First-principles data

- MgB (R-3m): r2SCAN+rVV10 modulus of rigidity (G) 66 GPa, E 162 GPa
- monoclinic Ba2O8Si3 (P21, no. 4): r2SCAN modulus of rigidity (G) 35 GPa, E 88 GPa
- Sr2Fe2O5 (Fmmm): r2SCAN modulus of rigidity (G) 53 GPa, E 139 GPa
- triclinic Ni7Pt4 (P-1, no. 2): r2SCAN modulus of rigidity (G) 87 GPa, E 230 GPa
- orthorhombic Cd2MgS3 (Cmc21, no. 36): r2SCAN+rVV10 modulus of rigidity (G) 17 GPa, E 47 GPa
- Sr5Bi2O2 (P4/mmm): r2SCAN modulus of rigidity (G) 27 GPa, E 67 GPa
- tetragonal Be2Hf2In (P4/mbm, no. 127): r2SCAN modulus of rigidity (G) 99 GPa, E 235 GPa
- AuCu3-type NdPt3: PBEsol modulus of rigidity (G) 72 GPa, E 190 GPa
- tetragonal GeLa4Se3 (I4/mmm, no. 139): r2SCAN modulus of rigidity (G) 39 GPa, E 99 GPa
- Sm2Te3 (Immm): r2SCAN+rVV10 modulus of rigidity (G) 21 GPa, E 51 GPa
- orthorhombic Sb4Sc5Te (Immm, no. 71): r2SCAN+rVV10 modulus of rigidity (G) 44 GPa, E 110 GPa
- triclinic Ba3O9Sb2Sr (P-1, no. 2): r2SCAN modulus of rigidity (G) 32 GPa, E 85 GPa